Simulation summary

crystal	symmetry	functional	result
Ag5Au3S4	P1	DFT-r2SCAN	elastic constant C24 4.5 GPa; elastic constant C25 -8.0 GPa; elastic constant C26 -3.3 GPa; elastic constant C34 4.0 GPa; elastic constant C35 -4.0 GPa; elastic constant C36 -4.6 GPa
KSbP2Se6	P21	r2SCAN+rVV10	m_h* at 3° from [10−1] 1.5 m0; m_h* at 18° from [101] 3.3 m0; hole effective mass along [010] 3.8 m0